Simulation summary

With PBEsol, we obtain for a neutral Y vacancy (site 3 of 3) in LaY$_{3}$O$_{6}$ (No. 146) (70-atom cell) a total spin magnetic moment of the cell of 3 Bohr magnetons and a highest spin magnetic moment among all atomic sites of 0.422 Bohr magnetons.
Calculations on Ca-site La in kutnohorite CaMnC$_{2}$O$_{6}$ (1 in 4) with mBEEF yield a total spin magnetic moment of the cell of 19 Bohr magnetons and a highest spin magnetic moment among all atomic sites of 4.539 Bohr magnetons.
With MGGAC, we obtain for Hg substituting for Ag in AgH3NBr (P21/m) (1 in 8) a total spin magnetic moment of the cell of 1.002 Bohr magnetons and a highest spin magnetic moment among all atomic sites of 0.348 Bohr magnetons.
Calculations on Se-site Br (site 2 of 3) in Rb$_{2}$Sb$_{2}$SSe$_{3}$ (No. 1) (1 in 12) with r2SCAN+D3(BJ) yield a total spin magnetic moment of the cell of 1 Bohr magnetons and a highest spin magnetic moment among all atomic sites of 0.300 Bohr magnetons.
With LDA, we obtain for Cr-site Ni in CrSbSe$_{3}$ (No. 62) (1 in 8) a total spin magnetic moment of the cell of 20 Bohr magnetons and a highest spin magnetic moment among all atomic sites of 3.334 Bohr magnetons.
With HSE12, we obtain for a neutral Se vacancy (site 1 of 7) in V$_{2}$Pt$_{2}$SSe$_{7}$ (No. 6) (24-atom cell) a total spin magnetic moment of the cell of 3.996 Bohr magnetons and a highest spin magnetic moment among all atomic sites of 1.598 Bohr magnetons.
Calculations on Si-site Cl (site 1 of 2) in orthorhombic FeSi$_{2}$ (1 in 16) with r2SCAN+rVV10 yield a total spin magnetic moment of the cell of 1 Bohr magnetons and a highest spin magnetic moment among all atomic sites of 0.685 Bohr magnetons.
With PBEsol, we obtain for a neutral Co vacancy in Ca$_{3}$CoMnO$_{6}$ (No. 167) (44-atom cell) a total spin magnetic moment of the cell of 23 Bohr magnetons and a highest spin magnetic moment among all atomic sites of 2.745 Bohr magnetons.
Calculations on Nb-site Cd in monoclinic LaNbO$_{4}$ (1 in 4) with mTASK yield a total spin magnetic moment of the cell of 3 Bohr magnetons and a highest spin magnetic moment among all atomic sites of 0.610 Bohr magnetons.
Calculations on a neutral S vacancy (site 6 of 8) in ZrNb2MoS8 (P3m1) (36-atom cell) with HISS yield a total spin magnetic moment of the cell of 7.876 Bohr magnetons and a highest spin magnetic moment among all atomic sites of 0.655 Bohr magnetons.
With AM05, we obtain for Nb-site Sr in monoclinic InNbO$_{4}$ (1 in 4) a total spin magnetic moment of the cell of 3 Bohr magnetons and a highest spin magnetic moment among all atomic sites of 0.536 Bohr magnetons.
With PBEsol, we obtain for Hf-site Mg in scheelite HfGeO$_{4}$ (1 in 4) a total spin magnetic moment of the cell of 2 Bohr magnetons and a highest spin magnetic moment among all atomic sites of 0.180 Bohr magnetons.